Calculated properties

crystal	functional	remark	result
isolated W adatom on a pseudomorphic Nb monolayer on Ta(110)	transition-state theory on r2SCAN+rVV10	not checked against measurements; the added element's arrangement is assumed	adatom hop rate per path along the easy diffusion direction at 25 °C 360 s⁻¹; adatom hop rate per path along the easy diffusion direction at 100 °C 31000 s⁻¹; adatom hop rate per path along the easy diffusion direction at 250 °C 5e+06 s⁻¹; adatom hop rate per path along the easy diffusion direction at 400 °C 8.4e+07 s⁻¹
individual Cu adatom on top of the second pseudomorphic Cu layer on Rh(111)	transition-state theory on PBEsol	not checked against measurements; the added element's arrangement is assumed; only a scale, as the barrier is under 3 kT	adatom hop rate per path along the easy diffusion direction at 25 °C 2.6e+11 s⁻¹; adatom hop rate per path along the easy diffusion direction at 100 °C 3.9e+11 s⁻¹; adatom hop rate per path along the easy diffusion direction at 250 °C 6.4e+11 s⁻¹; adatom hop rate per path along the easy diffusion direction at 400 °C 8.4e+11 s⁻¹
single Ru adatom on the W(110) surface alloy with 25 at.% Ir in the outermost layer	transition-state theory on PBEsol with r2SCAN+rVV10's prefactor	not checked against measurements; the added element's arrangement is assumed	adatom hop rate per path along the easy diffusion direction at 25 °C 1.2e-05 s⁻¹; adatom hop rate per path along the easy diffusion direction at 100 °C 0.033 s⁻¹; adatom hop rate per path along the easy diffusion direction at 250 °C 290 s⁻¹; adatom hop rate per path along the easy diffusion direction at 400 °C 44000 s⁻¹
single Mo adatom on the Cu(100) surface alloy with 25 at.% Ga in the outermost layer	transition-state theory on r2SCAN+rVV10	not checked against measurements; the adatom is metastable, as it's lower once it enters or rearranges the surface; the added element's arrangement is assumed	adatom hop rate per path along the easy diffusion direction at 25 °C 30000 s⁻¹; adatom hop rate per path along the easy diffusion direction at 100 °C 1.2e+06 s⁻¹; adatom hop rate per path along the easy diffusion direction at 250 °C 7.7e+07 s⁻¹; adatom hop rate per path along the easy diffusion direction at 400 °C 7.9e+08 s⁻¹
a single Cu adatom on Co(0001) with Ti in a quarter of its top layer	transition-state theory on r2SCAN+rVV10 with RPBE's prefactor	not checked against measurements; the added element's arrangement is assumed	adatom hop rate per path along the easy diffusion direction at 25 °C 260 s⁻¹; adatom hop rate per path along the easy diffusion direction at 100 °C 27000 s⁻¹; adatom hop rate per path along the easy diffusion direction at 250 °C 5.4e+06 s⁻¹; adatom hop rate per path along the easy diffusion direction at 400 °C 1e+08 s⁻¹
single W adatom on the Ru(0001) surface alloy with 25 at.% Ta in the outermost layer	transition-state theory on PBEsol with r2SCAN+rVV10's prefactor	not checked against measurements; the added element's arrangement is assumed	adatom hop rate per path along the easy diffusion direction at 25 °C 5.3e-17 s⁻¹; adatom hop rate per path along the easy diffusion direction at 100 °C 3.1e-11 s⁻¹; adatom hop rate per path along the easy diffusion direction at 250 °C 0.00012 s⁻¹; adatom hop rate per path along the easy diffusion direction at 400 °C 0.54 s⁻¹
isolated Cu adatom on Ir(111) under 1.5% biaxial compressive strain	transition-state theory on r2SCAN+rVV10	not checked against measurements; only a scale, as the barrier is under 3 kT	adatom hop rate per path along the easy diffusion direction at 400 °C 1.4e+11 s⁻¹
single W adatom on the Mo(110) surface alloy with 25 at.% Ni in the outermost layer	transition-state theory on PBEsol with r2SCAN+rVV10's prefactor	not checked against measurements; the added element's arrangement is assumed	adatom hop rate per path along the easy diffusion direction at 25 °C 1.8e-10 s⁻¹; adatom hop rate per path along the easy diffusion direction at 100 °C 5.2e-06 s⁻¹; adatom hop rate per path along the easy diffusion direction at 250 °C 0.61 s⁻¹; adatom hop rate per path along the easy diffusion direction at 400 °C 400 s⁻¹
single Cu adatom on 1.5% biaxially tensile-strained Ti(0001)	transition-state theory on RPBE with PBEsol's prefactor	not checked against measurements; only a scale, as the barrier is under 3 kT	adatom hop rate per path along the easy diffusion direction at 25 °C 6.2e+11 s⁻¹; adatom hop rate per path along the easy diffusion direction at 100 °C 7.9e+11 s⁻¹; adatom hop rate per path along the easy diffusion direction at 250 °C 1e+12 s⁻¹; adatom hop rate per path along the easy diffusion direction at 400 °C 1.2e+12 s⁻¹
single Cu adatom on bare W-terminated WC(0001)	transition-state theory on RPBE with r2SCAN+rVV10's prefactor	the same calculation in r2SCAN+rVV10 missed its lab check on barriers	adatom hop rate per path along the easy diffusion direction at 25 °C 3.1e+09 s⁻¹; adatom hop rate per path along the easy diffusion direction at 100 °C 1.2e+10 s⁻¹; adatom hop rate per path along the easy diffusion direction at 250 °C 5.4e+10 s⁻¹
Ru monomer on Mg(0001)	transition-state theory on RPBE with r2SCAN+rVV10's prefactor	the same calculation in r2SCAN+rVV10 missed its lab check on barriers; the adatom is metastable, as it's lower once it enters or rearranges the surface; functionals disagree on its spin	adatom hop rate per path along the easy diffusion direction at 25 °C 1.4e+10 s⁻¹; adatom hop rate per path along the easy diffusion direction at 100 °C 4e+10 s⁻¹
individual Ag adatom on the (2×1) reconstruction of Si(100) with all dimer atoms singly H-terminated	transition-state theory on r2SCAN+rVV10	this method missed its lab check on barriers; it lies within the top layers, so is no ordinary adatom	adatom hop rate per path along the easy diffusion direction at 25 °C 4e+10 s⁻¹
Zr monomer on bare TiN(100)	transition-state theory on r2SCAN+rVV10	this method missed its lab check on barriers; the program warned about an electronic state	adatom hop rate per path along the easy diffusion direction at 25 °C 3.6e+07 s⁻¹; adatom hop rate per path along the easy diffusion direction at 100 °C 3.1e+08 s⁻¹; adatom hop rate per path along the easy diffusion direction at 250 °C 3.5e+09 s⁻¹; adatom hop rate per path along the easy diffusion direction at 400 °C 1.3e+10 s⁻¹
Ni monomer on bare AlN(101̄0)	transition-state theory on r2SCAN+rVV10	this method missed its lab check on barriers; assumes that the spin changes freely along the path; functionals disagree on its spin	adatom hop rate per path along the easy diffusion direction at 25 °C 1.8e+07 s⁻¹; adatom hop rate per path along the easy diffusion direction at 100 °C 2.1e+08 s⁻¹; adatom hop rate per path along the easy diffusion direction at 250 °C 3.6e+09 s⁻¹; adatom hop rate per path along the easy diffusion direction at 400 °C 1.7e+10 s⁻¹
Pd monomer on Pd(100)	transition-state theory on r2SCAN+rVV10 with PBEsol's prefactor	this method missed its lab check on barriers; the slab's magnetism may be an artefact	adatom hop rate per path along the easy diffusion direction at 25 °C 0.043 s⁻¹; adatom hop rate per path along the easy diffusion direction at 100 °C 26 s⁻¹; adatom hop rate per path along the easy diffusion direction at 250 °C 38000 s⁻¹; adatom hop rate per path along the easy diffusion direction at 400 °C 2.1e+06 s⁻¹
a single Al adatom on θ-TaN(0001), with a full layer of NH in the places of the next N	transition-state theory on RPBE	the same calculation in r2SCAN+rVV10 missed its lab check on barriers; an idealized termination; the prefactor is assumed, and may be tenfold off	adatom hop rate per path along the easy diffusion direction at 25 °C 3.1 s⁻¹; adatom hop rate per path along the easy diffusion direction at 100 °C 1100 s⁻¹; adatom hop rate per path along the easy diffusion direction at 250 °C 1.1e+06 s⁻¹; adatom hop rate per path along the easy diffusion direction at 400 °C 5e+07 s⁻¹